Calculated properties

Task: estimate the HSE06-D3(BJ)//r2SCAN+rVV10 result for the ligand transfer Cl* + Si(CH3)3(NMe2) → NMe2* + SiCl(CH3)3, which hands NMe2 to a top Mg atom (originally bonded to 5 Cl) on (10-14) surface of MgCl$_2$ (1.56 nm² surface cell) (remark: r2SCAN+rVV10 missed its lab check on barriers).
Answer: activation barrier (from the adsorbed state) 2.30 eV, transition-state energy (relative to the separated reactants) 1.20 eV and reverse barrier (from the adsorbed products) 0.23 eV

Q: What does r2SCAN+rVV10 give for a C atom (bonded to H, 2 C and Co; one of 5 alike) of intact adsorbed CoCp(CO)2 on 0.25 ML O(fcc)/Ir(111)-(2×2) (adsorbed at an areal density of 0.98/nm²) (remark: at best metastable, as a reacted form is lower; a bond of the surface opens)?
A: The height above the adsorbate-free surface's top heavy atom is 1.9 Å.

Q: What does r2SCAN give for the (Cl$_{C}$ + Be$_{Si}$) complex in 4H-silicon carbide (h site of C, k site of Si, net magnetization 0 μB in the +1 charge state and 1 μB in the 0 charge state, +1 charge state in a metastable structure) (remark: depends on the cell's size)?
A: The mass-weighted displacement ΔQ between the charge states (+1/0) is 1.46 amu^½ Å and the largest displacement of an atom between the charge states (+1/0) is 0.25 Å.

Task: estimate the r2SCAN result for Ge on P's site at the In core of the 30° Shockley partial in InP (F-43m) (Burgers vector 1/6⟨112⟩, line along ⟨110⟩, glide plane (111), core structure: glide set, with its core atoms paired along the line, one defect per 16.7 Å of line) (remark: this method missed its lab check in Si; includes the potential of a charged line, which depends on the cell).
Answer: binding energy to the dislocation (positive if they attract, Fermi level 0.56 eV above the valence band) 0.69 eV and binding energy to the dislocation (positive if they attract, Fermi level 1.01 eV above the valence band) 0.19 eV

Task: estimate the rev-vdW-DF2 result for an ordered monolayer of the silanetriol C10H7F17O3Si (O-H* + R-Si(OH)3 → O-Si(OH)2R* + H2O, R = 1H,1H,2H,2H-perfluorodecyl) on Si(111), with one OH on each top Si atom (molecules packed at 2.61 per nm², 1 to a cell) (remark: the silanes aren't cross-linked).
Answer: number of gauche bonds in the tails 0 per cell, mean number of bonds to the surface 1 per molecule and bond length from the molecule's Si to the surface's O 1.62 Å

Task: estimate the HSE06 result for the (Ti$_{Hf}$ + F$_{O}$) complex in baddeleyite-type hafnium dioxide (charge 0, spin 1/2, on the O site with 3 Hf at a mean 2.08 Å, about C1 symmetry, nucleus: Hf with 7 O at 2.05 to 2.26 Å, 3.57 Å from the atom with the most spin) (remark: hardly checked against measurements for such a metal; the isotropic part lacks core polarization).
Answer: isotropic ¹⁷⁷Hf hyperfine coupling a 3.62 MHz and axial ¹⁷⁷Hf hyperfine coupling b (A∥ = a + 2b) 0.19 MHz

Q: What does HSE06 give for Bi on Cd's site in Mg3CdTe4 (P-43m) (an ordered alloy)?
A: The emission width at 300 K (hole capture at charge 0) is 0.50 eV.

Task: estimate the LC-ωPBE-D3(BJ)/SMD//B3LYP-D4 result for the aqueous etch step in which OH⁻ breaks the Si-O bond of the Hf-silicate cluster SiF$_3$-OHf(OH)$_3$ (explicit solvation by 3 further H2O, 1 mol dm⁻³ etchant, by an associative mechanism) (remark: this method missed its lab check; includes the metal's uptake of water; the metal may hold too few waters; forms with a further bridge, which can be much lower, were left out).
Answer: Gibbs energy of the third intermediate relative to the separated reactants (adduct, 25 °C) -91.0 kJ/mol, Gibbs energy of the fourth transition state relative to the separated reactants (Si-O breaks, 25 °C) -54.2 kJ/mol and Gibbs energy of the product complex relative to the separated reactants (25 °C) -83.7 kJ/mol

Q: What does LAK on r2SCAN geometries give for a Ga atom (bonded to 4 O; 3.39 Å from the defect) at interstitial H (charge -1; as H on metal; nearest metals Ga at 1.5 Å, Ga at 2.7 Å, Ga at 2.8 Å, Ga at 3.2 Å and Zn at 3.4 Å) in amorphous Ga-Zn-O with Ga:Zn = 5:1 (remark: such values missed their lab check; a learned potential made the glass; usually not the lowest form at this charge)?
A: The quadrupole coupling C_Q of ⁷¹Ga is 15.7 MHz.

Q: What does HSE06 give for interstitial Ta in alpha-Al2O3 (R-3c) (charge 0, spin 1/2, about C1 symmetry, nucleus: Ta with 6 O at 2.16 to 2.22 Å and 2 Al at 2.31 Å, part of the defect and with the most spin) (remark: transition-metal guests' couplings missed their lab check; much of the isotropic part may be the PAW potential's error; the PAW potential made test molecules' isotropic parts too large; the orbital term is left out, and may be large; the isotropic part lacks core polarization; in a test radical the isotropic part was over 25% off the all-electron value)?
A: The principal ¹⁸¹Ta hyperfine value (smallest in size) is -214 MHz, the principal ¹⁸¹Ta hyperfine value (middle in size) is -290 MHz and the principal ¹⁸¹Ta hyperfine value (largest in size) is -362 MHz.

Q: What does HSE06//r2SCAN+rVV10 give for GaN(0001) after 1.0 HF per nm² adsorb on a surface having three Ga–NH$_2$ and one Ga–NH$_3$ per four top-layer Ga atoms (1.05 nm² surface cell) (remark: the polar slab has an unscreened field)?
A: The shift of the vacuum level from the unmodified surface (against the potential deep in the slab) is -0.12 eV.

Task: estimate the r2SCAN result for the (Nb$_{Sn}$ + Ga$_{Sn}$) complex in cassiterite (stannic oxide) (energetically preferred configuration in each charge state) (remark: not checked against measurements).
Answer: lowest principal value of the elastic dipole (positive if it expands the crystal) (charge 0) -11.8 eV, middle principal value of the elastic dipole (positive if it expands the crystal) (charge 0) -10.2 eV and highest principal value of the elastic dipole (positive if it expands the crystal) (charge 0) -5.0 eV

Task: estimate the r2SCAN result for the point defect Zr$_{Y}$ in cubic yttrium(III) oxide (6-fold O-coordinated Y site, mean distance 2.28 Å, total magnetic moment 1 μB for q = 0 and 0 μB for q = -1, metastable configuration for q = 0) (remark: from an extrapolated curve; such values missed their lab check).
Answer: relaxation energy (charge -1, from the geometry of charge 0) 0.82 eV and Huang Rhys factor (charge -1, from the geometry of charge 0) 24

Task: estimate the r2SCAN result for a Ga atom (bonded to 4 O; 3.56 Å from the defect) at an O vacancy (charge +2; the missing O was bonded to 3 In and 1 Ga; nearest metals In at 2.3 Å, In at 2.3 Å, Ga at 2.5 Å, In at 2.9 Å and Ga at 3.6 Å) in amorphous In-Ga-O with In:Ga = 1:2 (remark: not checked against measurements; a learned potential made the glass; includes a lasting rearrangement of the glass; without the cell's charged background, about 0.2 eV higher per unit of positive charge; with the core hole its sign may differ).
Answer: initial-state Ga 1s binding-energy shift (relative to its element's mean in the defect-free film) -0.03 eV and initial-state Ga 1s binding-energy shift (relative to the same atom without the defect) 0.15 eV

Q: What does RPBE//r2SCAN+rVV10 give for the reaction GaCl(g) + NH2* → NH(GaHCl)* (insertion in a surface bond) at a surface Al atom on AlN(0001) surface with spectator H adatoms away from the reaction site (0.75 ML H coverage, H on an adjacent Al, 1.00 nm² surface cell) (remark: not checked against measurements; other bonds change too; the surface rearranged as it relaxed)?
A: The reaction energy (from the separated reactants to the product) is -0.65 eV.

Q: What does RPBE give for an isolated Ni adatom on W(110) under 1.5% biaxial compressive strain (remark: not checked against measurements)?
A: The hopping diffusion barrier in the easiest direction is 0.449 eV.

Task: estimate the r2SCAN result for an O atom (of a hydroxyl; neighbours In at 2.29 Å (which has 6 O), In at 2.38 Å (5 O), In at 2.41 Å (6 O); H at 0.983 Å; 0.98 Å from the defect) at interstitial H (charge -1; as a hydroxyl; nearest metals Ga at 2.3 Å, In at 2.8 Å, In at 2.8 Å, In at 2.9 Å and Ga at 2.9 Å) in In-Ga-Zn oxide (amorphous, 2:3:1 metal atomic ratio) (remark: such values missed their lab check; a learned potential made the glass; metals trap two of the electrons, and in HSE06 such forms are almost never as stable as charge +1; includes a lasting rearrangement of the glass).
Answer: quadrupole coupling C_Q of ¹⁷O -5.44 MHz and field-gradient asymmetry η 0.43

Task: estimate the harmonic transition-state theory on rev-vdW-DF2 result for the reaction Mo((CH3)3CN)2Cl2* → Mo(CH3C(CH2)(CH3)N)((CH3)3CN)Cl2* + H* on Mo(110) precovered with 9.1 CO per nm² (surface cell area 1.75 nm²) (remark: this method missed its lab check on clean surfaces' barriers; the surface itself rearranges; the layer rearranges into a higher form than its reference, and a lower one may exist; any barrier to entering the layer is left out; may be too fast, as any rise to the separated fragments isn't counted).
Answer: log10 of the reaction probability per collision from the gas (300 °C, if the layer doesn't block it) 0.0

Q: What does TASK on r2SCAN geometries give for W-doped MgZnO$_2$ (Pmc2₁), 12.5% W_Zn, 2.6×10²¹ cm⁻³ (chemically ordered alloy, supercell of neutral dopants, lattice constants from undoped r2SCAN, m dopant site, SOC not included) (remark: not checked against measurements; the host is distorted throughout the cell; another form is close in energy, and other methods may prefer it; one dopant per cell can't show mixed charge states)?
A: The number of free carriers per dopant in the host's bands is 0.00.

Task: estimate the HISS result for the (V$_{Ge}$ + C$_{Si}$) complex in zinc-blende Si$_{0.5}$Ge$_{0.5}$ (ordered compound, not a random alloy, M$_{tot}$(q = -1) = 1 μB, M$_{tot}$(q = -2) = 0 μB) (remark: the same atoms are lower as another defect).
Answer: mass-weighted displacement ΔQ between the charge states (-1/-2) 1.61 amu^½ Å and largest displacement of an atom between the charge states (-1/-2) 0.17 Å

Q: What does HISS give for hydrogen interstitial defect in a-Sn-Zn-O, Sn/Zn = 1/1 (realization no. 2 of the 155-atom cell) (remark: a learned potential made the glass; not checked against measurements; corrected for the glass's own relaxation)?
A: The transition level below conduction band (+1/-1, between each charge's most stable site, counting only the hydride at -1) is -0.51 eV.

Q: What does r2SCAN give for the point defect Au$_{Ga}$ in zinc-blende gallium(III) phosphide (F-43m, #216) (charge state -2)?
A: The Bader charge of P (mean over 4 atoms 2.4 Å from the defect's centre) is -0.62 e and the Bader charge of Ga (mean over 12 atoms 3.8 Å from the defect's centre) is 0.79 e.

Task: estimate the rev-vdW-DF2//r2SCAN+rVV10 result for the etch step (*NH)2(*O)SiF + HF(g) → (*NH)(*O)SiF2 + *NH2 (HF breaking the Si-N back bond, with a neighbouring group of the surface as the proton's relay) on amorphous Si2N2O with 1.7 NH2, 3.4 OH and 3.4 NH per nm² (at a site where one Si atom starts bonded to F at 1.59, O at 1.64, N at 1.69, N at 1.71 Å, 1.18 nm² cell) (remark: not checked against measurements; its edge-sharing tetrahedra may be unusually reactive; one patch of a glass that a learned potential made; one site of one small amorphous model; the surface is metastable, as it has a lower form).
Answer: reaction energy (from the separated reactants to the product) -1.12 eV

Q: What does r2SCAN ΔSCF on r2SCAN+rVV10 geometries give for a C atom (in C6H17HfN2O; bonded to 3 H and N; one of 2 alike) of the adsorbed product of the step O-Hf(NEtMe)3* + H2O → O-Hf(NEtMe)2(OH)* + HNEtMe (earlier: Hf(NEtMe)4 binds at O-H and loses NEtMe as HNEtMe) on monoclinic ZrO$_2$(001) hydroxylated to 7.5 bridged OH groups/nm² (adsorbed at an areal density of 0.93/nm²) (remark: its lab check passed, but had no case like this; the product may have lower forms)?
A: The core-level C 1s binding energy (from the vacuum level of the adsorbate-free surface, calibrated to one measured line) is 290.18 eV.